pair of bare W(110) and, as its reference, amorphous SiO2 with 4.1 OH/nm², initial uptake of HfI4 after the inhibitor bis(dimethylamino)dimethylsilane (100 Pa; a full layer wherever it stays), precursor pressure of 10 Pa by transition-state theory on optB88-vdW//r2SCAN+rVV10 (no better than guessing on published processes) (remark: r2SCAN+rVV10 missed its lab check on sticking probabilities; first steps on ideal surfaces, not a film's selectivity; one patch of a glass that a learned potential made; the limits are for a further step that takes 1 s or no time; the reference surface relaxed to a lower form; the slab has a lower form; this approach missed its lab check on selectivity; uptake on SiO2 may be too high; uptake on W(110) is rough) -> lower limit of log10 r_uptake(W(110)) − log10 r_uptake(SiO2) at 150 °C -11.3, lower limit of log10 r_uptake(W(110)) − log10 r_uptake(SiO2) at 250 °C -8.9, lower limit of log10 r_uptake(W(110)) − log10 r_uptake(SiO2) at 350 °C -7.4, upper estimate of log10 of the uptake rate on W(110) relative to SiO2 at 150 °C -3.3, upper estimate of log10 of the uptake rate on W(110) relative to SiO2 at 250 °C -2.5, upper estimate of log10 of the uptake rate on W(110) relative to SiO2 at 350 °C -2.0